Relaxed structures from a DFT study of these cases:
- the etch step (*Si)2(*SiCl)GeCl + H(g) → (*Si)(*SiCl)GeHCl + *Si• (H• breaking the Ge-Si back bond, from the Ge side) on Si0.5Ge0.5(100)-(2×1), with one Cl on each dimer atom
- the etch step H(g) → H (on the site's neighbour Si), with the surface's Ge-Si parted (the first reaction of H• near the Ge-Si back bond of (*Si)2(*SiCl)GeCl) on Si0.5Ge0.5(100)-(2×1), with one Cl on each dimer atom

They can include metastable forms, forms that only their symmetry keeps from distorting, and reference structures, such as a clean host or a free molecule. Many lattices were held, and may come from another functional. Learned potentials proposed many of the starting structures, and made any amorphous part.

A slab (8 Cl, 28 Ge, 17 H and 28 Si atoms, net moment 1 μB), relaxed in r2SCAN+rVV10 with the first 32 atoms held:
81
Lattice="11.0667 0 0 0 11.0667 0 0 0 25" pbc="T T F"
H 3.596 0.844 6.008
H 9.13 0.837 6.005
H 4.705 1.918 6.013
H 10.255 1.961 6.027
H 0.814 3.578 6.035
H 6.37 3.603 6.013
H 1.926 4.693 6.019
H 7.489 4.716 6.039
H 9.122 6.337 6.039
H 3.593 6.367 6
H 4.722 7.495 6.027
H 10.248 7.492 6.04
H 0.82 9.111 6.042
H 6.348 9.117 6.04
H 1.931 10.231 6.012
H 7.464 10.232 6.009
Ge 2.767 0 6.954
Ge 8.3 0 6.954
Si 0 2.767 6.954
Ge 5.533 2.767 6.954
Ge 2.767 5.533 6.954
Si 8.3 5.533 6.954
Si 0 8.3 6.954
Si 5.533 8.3 6.954
Si 1.383 1.383 8.337
Ge 6.917 1.383 8.337
Si 4.15 4.15 8.337
Ge 9.683 4.15 8.337
Si 1.383 6.917 8.337
Si 6.917 6.917 8.337
Ge 4.15 9.683 8.337
Ge 9.683 9.683 8.337
Si 2.722 2.808 9.668
Si 0.048 5.52 9.701
Ge 5.552 5.523 9.716
Ge 2.733 8.287 9.728
Si 8.26 8.299 9.686
Si 5.553 11.046 9.711
Ge 0.002 0.043 9.77
Ge 8.337 2.732 9.797
Ge 4.125 1.389 10.982
Ge 9.675 6.915 11.004
Si 1.355 4.125 11.121
Si 6.962 4.177 11.082
Si 1.396 9.704 11.083
Ge 4.146 6.91 11.167
Ge 6.907 9.661 11.166
Si 9.717 1.383 11.254
Si 2.776 0.003 12.374
Ge 5.554 2.774 12.372
Si 8.296 5.569 12.397
Ge 11.061 8.321 12.418
Si 0.027 2.784 12.586
Ge 2.746 5.476 12.576
Si 5.478 8.308 12.579
Ge 8.347 11.021 12.67
Si 6.782 6.753 13.734
Si 1.452 1.316 13.817
Si 4.102 9.771 13.838
Ge 6.847 1.415 13.939
Ge 4.184 4.049 13.942
Ge 9.653 4.264 13.907
Ge 1.35 6.956 13.927
Si 9.822 9.626 13.993
H 7.645 7.481 14.943
Si 5.04 0.417 15.126
Ge 3.284 2.137 15.138
Si 5.974 5.063 15.11
Ge 2.259 8.898 15.112
Si 0.524 10.663 15.086
Ge 7.744 3.342 15.152
Si 10.703 5.968 15.233
Ge 9.228 7.895 15.594
Cl 0.077 0.276 16.965
Cl 0.274 5.229 17.027
Cl 5.588 5.751 17.002
Cl 5.564 10.912 17.022
Cl 2.858 2.648 17.2
Cl 8.224 2.901 17.219
Cl 2.754 8.422 17.169
Cl 9.335 8.438 17.686

A slab (8 Cl, 28 Ge, 17 H and 28 Si atoms, net moment 1 μB), relaxed in r2SCAN+rVV10 with the first 32 atoms held:
81
Lattice="11.0667 0 0 0 11.0667 0 0 0 25" pbc="T T F"
H 3.596 0.844 6.008
H 9.13 0.837 6.005
H 4.705 1.918 6.013
H 10.255 1.961 6.027
H 0.814 3.578 6.035
H 6.37 3.603 6.013
H 1.926 4.693 6.019
H 7.489 4.716 6.039
H 9.122 6.337 6.039
H 3.593 6.367 6
H 4.722 7.495 6.027
H 10.248 7.492 6.04
H 0.82 9.111 6.042
H 6.348 9.117 6.04
H 1.931 10.231 6.012
H 7.464 10.232 6.009
Ge 2.767 0 6.954
Ge 8.3 0 6.954
Si 0 2.767 6.954
Ge 5.533 2.767 6.954
Ge 2.767 5.533 6.954
Si 8.3 5.533 6.954
Si 0 8.3 6.954
Si 5.533 8.3 6.954
Si 1.383 1.383 8.337
Ge 6.917 1.383 8.337
Si 4.15 4.15 8.337
Ge 9.683 4.15 8.337
Si 1.383 6.917 8.337
Si 6.917 6.917 8.337
Ge 4.15 9.683 8.337
Ge 9.683 9.683 8.337
Si 2.723 2.806 9.668
Si 0.051 5.513 9.7
Ge 5.539 5.531 9.723
Ge 2.753 8.281 9.74
Si 8.257 8.299 9.684
Si 5.545 11.048 9.715
Ge 0.002 0.044 9.762
Ge 8.33 2.744 9.787
Ge 4.111 1.385 10.995
Ge 9.661 6.895 10.993
Si 1.364 4.124 11.124
Si 6.939 4.166 11.075
Si 1.401 9.703 11.07
Si 9.716 1.402 11.226
Ge 4.163 6.922 11.216
Ge 6.904 9.665 11.164
Ge 5.535 2.775 12.381
Si 8.279 5.542 12.39
Ge 11.052 8.322 12.376
Si 2.768 11.055 12.388
Si 0.035 2.766 12.573
Ge 2.725 5.491 12.599
Si 5.537 8.307 12.641
Ge 8.338 11.06 12.625
Si 1.43 1.294 13.833
Ge 6.831 1.413 13.942
Ge 4.215 4.101 13.95
Ge 9.652 4.226 13.881
Si 6.969 6.849 13.861
Ge 1.291 6.961 13.933
Si 9.77 9.626 13.911
Si 4.103 9.767 13.857
Si 5.011 0.439 15.144
Ge 3.265 2.179 15.127
Si 6.038 5.1 15.139
Ge 8.807 7.783 15.111
Ge 2.245 8.881 15.106
Si 0.474 10.61 15.091
Ge 7.757 3.323 15.154
Si 10.543 6.037 15.169
Cl 11.035 0.071 17.003
Cl 5.552 5.639 17.05
Cl 11.013 5.545 17.094
Cl 8.255 8.318 17.133
Cl 5.496 10.994 17.062
Cl 2.701 2.682 17.159
Cl 8.258 2.843 17.207
Cl 2.754 8.396 17.157
H 8.319 11.064 18.576

A slab (8 Cl, 28 Ge, 17 H and 28 Si atoms, net moment 1 μB), relaxed in r2SCAN+rVV10 with the first 32 atoms held:
81
Lattice="11.0667 0 0 0 11.0667 0 0 0 25" pbc="T T F"
H 3.596 0.844 6.008
H 9.13 0.837 6.005
H 4.705 1.918 6.013
H 10.255 1.961 6.027
H 0.814 3.578 6.035
H 6.37 3.603 6.013
H 1.926 4.693 6.019
H 7.489 4.716 6.039
H 9.122 6.337 6.039
H 3.593 6.367 6
H 4.722 7.495 6.027
H 10.248 7.492 6.04
H 0.82 9.111 6.042
H 6.348 9.117 6.04
H 1.931 10.231 6.012
H 7.464 10.232 6.009
Ge 2.767 0 6.954
Ge 8.3 0 6.954
Si 0 2.767 6.954
Ge 5.533 2.767 6.954
Ge 2.767 5.533 6.954
Si 8.3 5.533 6.954
Si 0 8.3 6.954
Si 5.533 8.3 6.954
Si 1.383 1.383 8.337
Ge 6.917 1.383 8.337
Si 4.15 4.15 8.337
Ge 9.683 4.15 8.337
Si 1.383 6.917 8.337
Si 6.917 6.917 8.337
Ge 4.15 9.683 8.337
Ge 9.683 9.683 8.337
Si 2.72 2.807 9.663
Si 0.05 5.517 9.705
Ge 5.537 5.536 9.718
Si 8.257 8.295 9.678
Si 5.553 11.043 9.719
Ge 0.005 0.045 9.756
Ge 8.335 2.738 9.79
Ge 2.744 8.284 9.752
Ge 4.106 1.381 10.983
Ge 9.65 6.907 11.007
Si 1.363 4.123 11.125
Si 6.939 4.169 11.062
Si 1.383 9.716 11.092
Si 9.729 1.391 11.227
Ge 4.165 6.926 11.218
Ge 6.917 9.65 11.167
Ge 5.516 2.792 12.349
Si 8.271 5.537 12.389
Ge 11.022 8.344 12.408
Si 2.77 11.063 12.391
Si 0.044 2.755 12.578
Ge 2.715 5.503 12.591
Si 5.548 8.299 12.65
Ge 8.364 11.037 12.618
Si 4.111 9.768 13.849
Si 1.445 1.294 13.851
Ge 6.824 1.42 13.876
Ge 4.215 4.109 13.932
Ge 9.654 4.217 13.865
Si 6.978 6.838 13.875
Ge 1.276 6.977 13.941
Si 9.461 9.943 14.494
Si 5.033 0.444 15.119
Ge 3.291 2.19 15.124
Ge 7.756 3.302 15.123
Si 6.037 5.082 15.138
Ge 2.269 8.87 15.108
Si 10.557 6.007 15.17
Ge 8.812 7.722 15.175
Si 0.546 10.626 15.181
H 8.679 10.665 15.563
Cl 5.558 10.977 17.021
Cl 0.335 0.116 17.145
Cl 11.041 5.476 17.08
Cl 5.515 5.563 17.053
Cl 2.821 8.357 17.141
Cl 2.796 2.74 17.161
Cl 8.288 2.771 17.156
Cl 8.216 7.984 17.249

A slab (8 Cl, 28 Ge, 17 H and 28 Si atoms, net moment 1 μB), relaxed in r2SCAN+rVV10 with the first 32 atoms held:
81
Lattice="11.0667 0 0 0 11.0667 0 0 0 25" pbc="T T F"
H 3.596 0.844 6.008
H 9.13 0.837 6.005
H 4.705 1.918 6.013
H 10.255 1.961 6.027
H 0.814 3.578 6.035
H 6.37 3.603 6.013
H 1.926 4.693 6.019
H 7.489 4.716 6.039
H 9.122 6.337 6.039
H 3.593 6.367 6
H 4.722 7.495 6.027
H 10.248 7.492 6.04
H 0.82 9.111 6.042
H 6.348 9.117 6.04
H 1.931 10.231 6.012
H 7.464 10.232 6.009
Ge 2.767 0 6.954
Ge 8.3 0 6.954
Si 0 2.767 6.954
Ge 5.533 2.767 6.954
Ge 2.767 5.533 6.954
Si 8.3 5.533 6.954
Si 0 8.3 6.954
Si 5.533 8.3 6.954
Si 1.383 1.383 8.337
Ge 6.917 1.383 8.337
Si 4.15 4.15 8.337
Ge 9.683 4.15 8.337
Si 1.383 6.917 8.337
Si 6.917 6.917 8.337
Ge 4.15 9.683 8.337
Ge 9.683 9.683 8.337
Si 2.724 2.806 9.668
Si 0.05 5.513 9.7
Ge 5.537 5.532 9.724
Ge 2.752 8.282 9.74
Si 8.257 8.299 9.683
Si 5.545 11.048 9.715
Ge 0.002 0.044 9.763
Ge 8.33 2.745 9.786
Ge 4.111 1.385 10.995
Ge 9.661 6.895 10.993
Si 1.365 4.124 11.123
Si 6.938 4.166 11.075
Si 1.402 9.704 11.07
Si 9.716 1.403 11.224
Ge 4.162 6.924 11.217
Ge 6.906 9.664 11.163
Ge 5.536 2.775 12.383
Si 8.277 5.543 12.388
Ge 11.053 8.321 12.376
Si 2.767 11.057 12.387
Si 0.036 2.767 12.572
Ge 2.725 5.492 12.599
Si 5.537 8.308 12.641
Ge 8.34 11.061 12.623
Si 1.431 1.296 13.834
Ge 6.833 1.411 13.943
Ge 9.654 4.229 13.878
Si 6.967 6.849 13.861
Ge 1.292 6.961 13.934
Si 9.774 9.628 13.909
Si 4.104 9.77 13.856
Ge 4.217 4.103 13.951
Si 5.01 0.443 15.144
Ge 3.265 2.184 15.128
Si 6.041 5.099 15.142
Ge 8.807 7.786 15.105
Ge 2.248 8.881 15.104
Si 0.478 10.61 15.092
Ge 7.762 3.323 15.15
Si 10.543 6.04 15.169
Cl 11.046 0.069 17.006
Cl 10.999 5.547 17.098
Cl 5.566 5.63 17.059
Cl 8.251 8.333 17.123
Cl 5.489 10.994 17.062
Cl 2.704 2.687 17.161
Cl 8.281 2.833 17.197
Cl 2.76 8.396 17.154
H 8.253 11.065 18.561

A slab (8 Cl, 28 Ge, 17 H and 28 Si atoms, net moment 1 μB), relaxed in r2SCAN+rVV10 with the first 32 atoms held:
81
Lattice="11.0667 0 0 0 11.0667 0 0 0 27.5" pbc="T T F"
H 3.596 0.844 6.008
H 9.13 0.837 6.005
H 4.705 1.918 6.013
H 10.255 1.961 6.027
H 0.814 3.578 6.035
H 6.37 3.603 6.013
H 1.926 4.693 6.019
H 7.489 4.716 6.039
H 9.122 6.337 6.039
H 3.593 6.367 6
H 4.722 7.495 6.027
H 10.248 7.492 6.04
H 0.82 9.111 6.042
H 6.348 9.117 6.04
H 1.931 10.231 6.012
H 7.464 10.232 6.009
Ge 2.767 0 6.954
Ge 8.3 0 6.954
Si 0 2.767 6.954
Ge 5.533 2.767 6.954
Ge 2.767 5.533 6.954
Si 8.3 5.533 6.954
Si 0 8.3 6.954
Si 5.533 8.3 6.954
Si 1.383 1.383 8.337
Ge 6.917 1.383 8.337
Si 4.15 4.15 8.337
Ge 9.683 4.15 8.337
Si 1.383 6.917 8.337
Si 6.917 6.917 8.337
Ge 4.15 9.683 8.337
Ge 9.683 9.683 8.337
Si 2.721 2.808 9.667
Si 0.048 5.521 9.7
Ge 5.549 5.525 9.717
Ge 2.733 8.288 9.728
Si 8.258 8.302 9.682
Si 5.552 11.047 9.71
Ge 0.001 0.045 9.768
Ge 8.335 2.735 9.797
Ge 4.123 1.39 10.982
Ge 9.672 6.917 10.999
Si 1.356 4.126 11.118
Si 6.958 4.177 11.083
Si 1.394 9.705 11.08
Ge 4.145 6.914 11.167
Ge 6.908 9.663 11.164
Si 9.717 1.387 11.251
Si 2.774 0.004 12.373
Ge 5.549 2.775 12.375
Si 8.296 5.57 12.393
Ge 11.058 8.322 12.413
Si 0.028 2.785 12.583
Ge 2.746 5.478 12.574
Si 5.479 8.31 12.578
Ge 8.346 11.026 12.666
Si 6.776 6.749 13.728
Si 1.451 1.318 13.816
Si 4.106 9.775 13.835
Ge 6.847 1.419 13.938
Ge 4.183 4.055 13.944
Ge 9.654 4.267 13.903
Ge 1.349 6.958 13.921
Si 9.827 9.636 13.986
H 7.661 7.481 14.922
Si 5.041 0.42 15.125
Ge 3.283 2.139 15.135
Ge 7.744 3.345 15.148
Si 5.973 5.065 15.112
Ge 2.265 8.896 15.104
Si 0.532 10.66 15.084
Si 10.706 5.969 15.233
Ge 9.231 7.898 15.573
Cl 0.088 0.245 16.973
Cl 0.263 5.241 17.036
Cl 5.582 5.759 17
Cl 5.564 10.91 17.018
Cl 2.847 2.646 17.197
Cl 8.228 2.892 17.212
Cl 2.744 8.409 17.163
Cl 9.238 8.438 17.665

A slab (8 Cl, 28 Ge, 17 H and 28 Si atoms, net moment 1 μB), relaxed in r2SCAN+rVV10 with the first 32 atoms held:
81
Lattice="11.0667 0 0 0 11.0667 0 0 0 27.5" pbc="T T F"
H 3.596 0.844 6.008
H 9.13 0.837 6.005
H 4.705 1.918 6.013
H 10.255 1.961 6.027
H 0.814 3.578 6.035
H 6.37 3.603 6.013
H 1.926 4.693 6.019
H 7.489 4.716 6.039
H 9.122 6.337 6.039
H 3.593 6.367 6
H 4.722 7.495 6.027
H 10.248 7.492 6.04
H 0.82 9.111 6.042
H 6.348 9.117 6.04
H 1.931 10.231 6.012
H 7.464 10.232 6.009
Ge 2.767 0 6.954
Ge 8.3 0 6.954
Si 0 2.767 6.954
Ge 5.533 2.767 6.954
Ge 2.767 5.533 6.954
Si 8.3 5.533 6.954
Si 0 8.3 6.954
Si 5.533 8.3 6.954
Si 1.383 1.383 8.337
Ge 6.917 1.383 8.337
Si 4.15 4.15 8.337
Ge 9.683 4.15 8.337
Si 1.383 6.917 8.337
Si 6.917 6.917 8.337
Ge 4.15 9.683 8.337
Ge 9.683 9.683 8.337
Si 2.721 2.808 9.667
Si 0.041 5.518 9.702
Ge 5.535 5.535 9.728
Si 8.256 8.295 9.683
Si 5.548 11.041 9.71
Ge 0.007 0.033 9.756
Ge 8.322 2.767 9.77
Ge 2.757 8.281 9.751
Ge 4.103 1.367 10.979
Ge 9.636 6.883 11.008
Si 1.362 4.133 11.118
Si 6.931 4.169 11.083
Si 1.382 9.68 11.086
Si 9.724 1.426 11.168
Ge 4.171 6.921 11.242
Ge 6.906 9.657 11.162
Ge 5.511 2.769 12.362
Si 8.279 5.522 12.421
Ge 11.013 8.307 12.401
Si 2.77 11.033 12.38
Ge 8.324 0.067 12.543
Si 0.052 2.741 12.542
Ge 2.695 5.505 12.614
Si 5.567 8.298 12.678
Si 1.483 1.321 13.817
Si 9.87 9.854 13.789
Ge 6.817 1.41 13.913
Ge 4.185 4.083 13.929
Ge 9.661 4.161 13.863
Si 6.945 6.773 13.917
Si 4.097 9.746 13.855
Ge 1.242 6.961 13.976
H 9.116 8.948 14.878
Si 5.027 0.409 15.121
Ge 3.306 2.162 15.126
Ge 7.74 3.303 15.137
Si 5.985 5.034 15.129
Ge 2.227 8.891 15.115
Si 0.533 10.687 15.075
Si 10.606 5.851 15.24
Ge 8.689 7.315 15.498
Cl 10.961 0.095 16.963
Cl 5.379 5.514 17.024
Cl 5.574 10.917 17.013
Cl 0.232 5.223 17.054
Cl 2.762 2.565 17.186
Cl 8.25 2.848 17.194
Cl 2.711 8.431 17.178
Cl 8.168 7.561 17.573

A slab (8 Cl, 28 Ge, 17 H and 28 Si atoms, net moment 1 μB), relaxed in r2SCAN+rVV10 with the first 32 atoms held:
81
Lattice="11.0667 0 0 0 11.0667 0 0 0 27.5" pbc="T T F"
H 3.596 0.844 6.008
H 9.13 0.837 6.006
H 4.704 1.918 6.013
H 10.255 1.961 6.027
H 0.814 3.578 6.035
H 6.37 3.603 6.013
H 1.926 4.693 6.019
H 7.489 4.716 6.039
H 9.122 6.337 6.039
H 3.593 6.368 6
H 4.722 7.494 6.027
H 10.248 7.492 6.04
H 0.82 9.111 6.042
H 6.348 9.117 6.04
H 1.931 10.231 6.012
H 7.464 10.232 6.009
Ge 2.767 0 6.954
Ge 8.3 0 6.954
Si 0 2.767 6.954
Ge 5.533 2.767 6.954
Ge 2.767 5.533 6.954
Si 8.3 5.533 6.954
Si 0 8.3 6.954
Si 5.533 8.3 6.954
Si 1.383 1.383 8.337
Ge 6.917 1.383 8.337
Si 4.15 4.15 8.337
Ge 9.683 4.15 8.337
Si 1.383 6.917 8.337
Si 6.917 6.917 8.337
Ge 4.15 9.683 8.337
Ge 9.683 9.683 8.337
Si 2.721 2.811 9.667
Si 0.052 5.521 9.698
Ge 5.538 5.532 9.717
Ge 2.733 8.289 9.739
Si 8.258 8.302 9.685
Si 5.552 11.051 9.709
Ge 0.004 0.038 9.765
Ge 8.339 2.725 9.792
Ge 4.122 1.391 10.979
Ge 9.681 6.92 10.996
Si 1.361 4.132 11.122
Si 6.947 4.165 11.055
Si 1.386 9.702 11.093
Si 9.719 1.371 11.246
Ge 4.142 6.915 11.191
Ge 6.905 9.668 11.163
Si 2.783 -0.001 12.368
Ge 5.543 2.785 12.368
Si 8.297 5.551 12.354
Ge 11.042 8.329 12.437
Si 0.036 2.767 12.564
Ge 2.725 5.497 12.605
Si 5.499 8.316 12.6
Ge 8.345 11.018 12.673
Si 6.881 6.793 13.719
Si 1.457 1.308 13.803
Ge 9.637 4.228 13.85
Si 4.087 9.767 13.848
Ge 6.838 1.42 13.926
Ge 4.211 4.091 13.946
Ge 1.313 6.972 13.965
Si 9.761 9.582 14.028
Si 5.036 0.424 15.116
Ge 3.293 2.159 15.135
Ge 7.744 3.341 15.137
Si 6.034 5.117 15.107
Si 0.481 10.686 15.097
Si 10.63 5.923 15.197
Ge 2.24 8.918 15.156
Ge 9.223 7.865 15.683
H 7.779 7.73 16.178
Cl 0.004 0.533 16.868
Cl 0.244 5.089 16.936
Cl 5.595 5.733 17.01
Cl 5.594 10.941 17.009
Cl 2.901 2.638 17.211
Cl 8.211 2.917 17.21
Cl 2.876 8.439 17.169
Cl 10.273 8.439 17.521

A slab (8 Cl, 28 Ge, 17 H and 28 Si atoms, net moment 1 μB), relaxed in r2SCAN+rVV10 with the first 32 atoms held:
81
Lattice="11.0667 0 0 0 11.0667 0 0 0 27.5" pbc="T T F"
H 3.596 0.844 6.008
H 9.13 0.837 6.005
H 4.705 1.918 6.013
H 10.255 1.961 6.027
H 0.814 3.578 6.035
H 6.37 3.603 6.013
H 1.926 4.693 6.019
H 7.489 4.716 6.039
H 9.122 6.337 6.039
H 3.593 6.367 6
H 4.722 7.495 6.027
H 10.248 7.492 6.04
H 0.82 9.111 6.042
H 6.348 9.117 6.04
H 1.931 10.231 6.012
H 7.464 10.232 6.009
Ge 2.767 0 6.954
Ge 8.3 0 6.954
Si 0 2.767 6.954
Ge 5.533 2.767 6.954
Ge 2.767 5.533 6.954
Si 8.3 5.533 6.954
Si 0 8.3 6.954
Si 5.533 8.3 6.954
Si 1.383 1.383 8.337
Ge 6.917 1.383 8.337
Si 4.15 4.15 8.337
Ge 9.683 4.15 8.337
Si 1.383 6.917 8.337
Si 6.917 6.917 8.337
Ge 4.15 9.683 8.337
Ge 9.683 9.683 8.337
Si 2.722 2.808 9.666
Si 0.048 5.521 9.7
Ge 5.55 5.525 9.717
Ge 2.733 8.287 9.727
Si 8.259 8.301 9.683
Si 5.554 11.046 9.71
Ge 0.001 0.044 9.768
Ge 8.336 2.733 9.797
Ge 4.126 1.389 10.979
Ge 9.674 6.918 11.001
Si 1.358 4.126 11.117
Si 6.96 4.177 11.083
Si 1.394 9.704 11.08
Ge 4.146 6.913 11.165
Ge 6.909 9.661 11.165
Si 9.718 1.384 11.252
Si 2.777 0.003 12.369
Ge 5.552 2.773 12.373
Si 8.296 5.572 12.395
Ge 11.059 8.322 12.416
Si 0.03 2.784 12.582
Ge 2.75 5.476 12.572
Si 5.481 8.306 12.576
Ge 8.351 11.019 12.669
Si 6.785 6.756 13.735
Si 1.454 1.315 13.812
Si 4.109 9.773 13.831
Ge 6.853 1.417 13.935
Ge 4.186 4.051 13.942
Ge 9.659 4.268 13.901
Ge 1.353 6.956 13.918
Si 9.825 9.625 13.997
H 7.642 7.478 14.942
Si 5.045 0.418 15.121
Ge 3.287 2.136 15.133
Ge 7.75 3.344 15.144
Si 5.977 5.064 15.107
Ge 2.269 8.894 15.102
Si 0.535 10.66 15.081
Si 10.711 5.969 15.232
Ge 9.231 7.894 15.603
Cl 0.103 0.27 16.964
Cl 0.289 5.223 17.021
Cl 5.592 5.751 16.999
Cl 5.57 10.908 17.014
Cl 2.862 2.645 17.196
Cl 8.232 2.887 17.207
Cl 2.757 8.407 17.158
Cl 9.361 8.446 17.693
